Calculated properties

crystal, space group, case, functional, remark, result
CaLa5, No. 123, "(1 1 0) surface plane, film thickness 10.3 Å", r2SCAN, -, surface energy γ 0.72 J m⁻²
InSn3, -, "thin (0001)-oriented layer, thickness ~11 Å, Al replacing the outermost In atoms", PBEsol, -, calculated bandgap 0.00 eV
W3Cr, No. 225, "(1 1 0) surface plane, film thickness 4.4 Å", SCAN+rVV10, doubtful: it includes the strain energy of another functional's geometry, surface energy γ 3.52 J m⁻²
LaBrI2, -, "sulfur atom occupying a bromine lattice site in a sheet, substitution level 1/8", PBEsol, -, net spin magnetisation per cell 1 μB; largest atomic spin magnetic moment 0.492 μB